First-principles data

CdPbCl6 in R-3 | r2SCAN (remark: doubtful: two programs disagree under PBEsol) | hole mass (harmonic mean over directions) 2.490 m_e
KGaSe2 in I-42d, tetragonal | LDA | hole mass (harmonic mean over directions) 0.469 m_e